{"formula": "short-circuited Au(001)/KNbO3(001)/Au(001) capacitor with a tetragonal P4mm film", "case": "16 cation planes thick, ending in NbO2 below and KO above, fcc Au strained to fit the film, abrupt single-domain model, polarized toward the top interface, reached by spontaneous reversal from the opposite polarity, planes counted from the interface that the polarization points away from", "xc": "r2SCAN+rVV10", "remark": "not checked against measurements", "PDOS of cation plane 13 at the Fermi level [per eV per cation]": 0.0010, "PDOS of cation plane 14 at the Fermi level [per eV per cation]": 3.9e-05, "PDOS of cation plane 15 at the Fermi level [per eV per cation]": 0.012, "PDOS of cation plane 16 at the Fermi level [per eV per cation]": 0.014}